Computed values

compound	space group	system	theory	BEEF-vdW uncertainty in the adsorption energy of CO [eV]
Pt5Ge (0 2 3)	C2/m	-	the study of adsorption in BEEF-vdW (on RPBE's structures)	0.16
Zr4HfN6 (0 0 1)	Cmcm	-	the study of adsorption in BEEF-vdW (on RPBE's structures)	0.18
NbCaO3 (0 0 1)	Pnma	-	the study of adsorption in BEEF-vdW (on RPBE's structures)	0.17
Au2Nb (11-20)	P6/mmm	slab: large	the study of adsorption in BEEF-vdW (on RPBE's structures)	0.21
IrMo2B2 (2 2 1)	Pnnm	-	the study of adsorption in BEEF-vdW (on RPBE's structures)	0.14
Pt5Ge2 (1 0 0)	C2/c	-	the study of adsorption in BEEF-vdW (on RPBE's structures)	0.15
RuMo2B2 (2 2 1)	Pnnm	-	the study of adsorption in BEEF-vdW (on RPBE's structures)	0.13
Zr5B6	Cmmm	(010) surface	the study of adsorption in BEEF-vdW (on RPBE's structures)	0.29
TaMoN	P4/nmm	(001) surface, slab: large	the study of adsorption in BEEF-vdW (on RPBE's structures)	0.13
Ru6Ta7B8 (12-31)	P6/m	-	the study of adsorption in BEEF-vdW (on RPBE's structures)	0.13
NbIr2	I41/amd	(116) surface	the study of adsorption in BEEF-vdW (on RPBE's structures)	0.23
MnP-type PtGe	Pnma	(210) surface, slab: large	the study of adsorption in BEEF-vdW (on RPBE's structures)	0.14